{"formula": "non-crystalline In–Ga–Zn oxide with [In]:[Ga]:[Zn] = 2:3:1", "case": "O atom (bonded to 1 In and 2 Ga; 3.42 Å from the defect) at an O vacancy holding one H (charge +1; as H on metal; the missing O was bonded to 1 In, 2 Ga and 1 Zn; nearest metals Ga at 1.8 Å, Zn at 2.2 Å, In at 2.4 Å, Ga at 3.1 Å and Zn at 3.5 Å)", "xc": "HSE06 on r2SCAN geometries", "remark": "such values missed their lab check; a learned potential made the glass; includes a lasting rearrangement of the glass", "¹⁷O NMR quadrupolar coupling parameter C_Q [MHz]": 5.54}
{"formula": "SiH2Cl adsorbed on Ru/Si-terminated CsCl-type RuSi(110) precovered with 16.5 Ru per nm²", "case": "0.97 nm² cell", "xc": "optB88-vdW//rev-vdW-DF2", "remark": "the same calculation in rev-vdW-DF2 missed its lab check on clean surfaces; the program warned about an electronic state; an adsorbed state may be short-lived", "ΔE_form with SiH4, HCl and H2 gases as the energy reference [eV]": -2.61, "change in adsorption energy relative to the clean surface (positive = weaker binding) [eV]": -0.48}
{"formula": "cubic SrTiO3 (Pm-3m) doped with Ta on 12.5% of the Ti sites (2.1×10²¹ cm⁻³)", "case": "periodic array of neutral dopants, at the undoped r2SCAN lattice, no spin-orbit coupling", "xc": "TASK on r2SCAN geometries", "remark": "not checked against measurements; forms that distort the whole host were lower", "minority-channel Ta d-level centroid in the conduction band, E − E_VBM [eV]": 5.90, "minority-spin Ta d conduction-band level bottom above the VBM [eV]": 5.57, "top of the minority-spin Ta d level in the conduction band above the valence band edge [eV]": 6.29, "electron occupancy of the spin-down (minority) Ta d level in the conduction band [%]": 0.0, "Ta projection of the minority-spin Ta d-like band in the CB [%]": 60}
{"formula": "CH2* → CH* + H* step on the (001) face of Al/Cu-terminated η2-CuAl, indexed with b < c < a", "xc": "rev-vdW-DF2", "remark": "not checked against measurements", "ΔEr (each adsorbed species calculated separately) [eV]": 0.48}
{"formula": "wurtzite AlN", "sg": "No. 186", "case": "complex formed by Sc substituting for Al and Be substituting for Al, charge +1, spin 1, about C1 symmetry, nucleus: Al with 4 N at 1.87 to 1.89 Å, 1.89 Å from the atom with the most spin", "xc": "r2SCAN on HSE06 geometries", "remark": "the isotropic part lacks core polarization", "a_iso(²⁷Al) [MHz]": -13.6, "b(²⁷Al) = (A∥ − A_iso)/2 [MHz]": 0.40}
{"formula": "α-cristobalite SiO2(101) with 4.9 single silanols per nm²", "case": "reaction O-Al(NMe2)2* + NH3 → O-Al(NH2)(NMe2)* + HNMe2 (co-reactant's ligand exchange; following O-H* + Al(NMe2)3 → O-Al(NMe2)2* + HNMe2; the grafted Al is bonded to one O and one OH of the surface), 1.63 nm² cell", "xc": "HSE06-D3(BJ)//r2SCAN+rVV10 with a ωB97M-V cluster correction", "remark": "not checked against measurements", "energy of reaction ΔEr (reactants and products both separated) [eV]": 0.78, "energy of reaction with all products still adsorbed, relative to the isolated reactants [eV]": -1.12, "energy of desorption of the volatile reaction product [eV]": 1.90}
{"formula": "sphalerite-type CdTe", "case": "complex formed by Na substituting for Cd and Cl substituting for Te, charge 0, C3v symmetry, local vibrational mode: the highest of 2, shared by the defect's Cl and Na", "xc": "r2SCAN", "remark": "the cell may be too small", "fraction of the mode's kinetic energy localized on the defect's Na atom": 0.72, "fraction of the mode's kinetic energy localized on the defect's Cl atom": 0.24, "vibration angle of the defect's Na atom from a ⟨111⟩ direction [degrees]": 0}
{"formula": "the reaction Mo(CO)6(g) + NH3(g) → MoN(s) + 6 CO(g) + 3/2 H2(g)", "xc": "RPBE//rev-vdW-DF2", "remark": "this method missed its lab check, putting depositions too far uphill", "electronic energy change of the reaction, ΔE [eV]": 4.91, "free energy of reaction, ΔGr, at 200 °C and a partial pressure of 1 bar for each gas [eV]": 0.73, "free energy of reaction, ΔGr, at 300 °C and a partial pressure of 1 bar for each gas [eV]": -0.01, "free energy of reaction, ΔGr, at 400 °C and a partial pressure of 1 bar for each gas [eV]": -0.74}
{"formula": "Langmuir-Hinshelwood step hfac* + H2O* → Hhfac* + OH* on Ir(100)", "case": "Hhfac: hexafluoroacetylacetone (enol), hfac: hexafluoroacetylacetonate", "xc": "RPBE//rev-vdW-DF2", "remark": "a lower minimum lies just before the saddle", "activation barrier with respect to the separately adsorbed reactants [eV]": 0.32}
{"formula": "c-Si", "case": "complex formed by Se on a lattice site and Sb on a lattice site, charge 0, spin 1/2, about C3v symmetry, nucleus: Si with 4 Si at 2.35 to 2.36 Å, 3.86 Å from the atom with the most spin, mean of 3 alike", "xc": "r2SCAN on HSE06 geometries", "remark": "probably depends on the cell's size", "net unpaired spin inside the atomic Voronoi polyhedron [electrons]": 0.011}
{"formula": "non-crystalline In–Ga–Zn oxide with [In]:[Ga]:[Zn] = 1:2:1", "case": "O atom (of a hydroxyl; neighbours Ga at 1.88 Å (which has 4 O), In at 2.21 Å (6 O); H at 1.000 Å; 1.0 Å from the defect) at interstitial H (charge +1; as a hydroxyl; nearest metals Ga at 2.3 Å, In at 2.6 Å, Ga at 2.8 Å, Ga at 2.8 Å and Ga at 2.9 Å)", "xc": "LAK with a full core hole on r2SCAN geometries", "remark": "such values missed their lab check; a learned potential made the glass", "O K-edge onset energy relative to that of the same atom in the defect-free cell [eV]": 2.16, "defect-induced shift of the same atom's O K-edge absorption centroid [eV]": 1.28}
{"formula": "hydroxylated monoclinic HfO2 (-111) with terminal and bridging OH densities of 2.3 and 2.3 nm⁻² respectively", "case": "reaction O-H* + InCp → O-In* + CpH (first ligand exchange), 1.31 nm² cell", "xc": "r2SCAN+rVV10", "remark": "other bonds change too", "final-state In–O bond length (new bond) [Å]": 2.20}
{"formula": "hydroxylated α-Al2O3(1-102) surface with 4.1 terminal and 4.1 bridging OH groups per nm²", "case": "C atom (bonded to 2 C and N) of intact adsorbed aniline, coverage 0.82 per nm²", "xc": "HSE06 ΔSCF on r2SCAN+rVV10 geometries", "remark": "not checked against measurements", "C 1s XPS chemical shift with respect to aniline in the gas phase (C bonded to N and 2 C) [eV]": -0.45}
{"formula": "MeCp-precovered Rh(211) (2.2 ligands/nm²) with adsorbed H2", "case": "1.78 nm² cell", "xc": "r2SCAN+rVV10//rev-vdW-DF2", "remark": "the same calculation in rev-vdW-DF2 missed its lab check on clean surfaces; an adsorbed state may be short-lived; it may split as it lands; the slab's lower magnetic state isn't used", "E_ads (negative if bound) [eV]": -0.55}
{"formula": "SiO2/Si0.75Ge0.25(001) stack (unstrained substrate)", "case": "Ge atom (bonded to 3 Si at 2.38 to 2.48 Å; 0.0 Å from the defect's centre; 0.4 Å into the Si0.75Ge0.25 from the interface) at a Ge dangling bond (backed by three Si) (charge -1; 0.4 Å into the Si0.75Ge0.25 from the interface) in a stack", "xc": "HSE06 ΔSCF", "remark": "atoms' shifts narrowly missed their lab check; one small model of the interface; the alloy is an ordered stand-in", "EB(Ge 2p) − ⟨EB⟩(Ge 2p inside defect-free Si0.75Ge0.25) [eV]": -1.32}
{"formula": "a-GaZnO (Ga:Zn = 1:5)", "case": "Zn atom (bonded to 4 O; 3.43 Å from the defect) at interstitial H (charge -1; as H on metal; nearest metals Zn at 1.6 Å, Zn at 1.6 Å, Zn at 2.8 Å, Zn at 2.9 Å and Zn at 3.2 Å)", "xc": "HSE06 on r2SCAN geometries", "remark": "such values missed their lab check; a learned potential made the glass; usually not the lowest form at this charge; includes a lasting rearrangement of the glass", "nuclear quadrupole coupling constant C_Q of ⁶⁷Zn [MHz]": 25.3}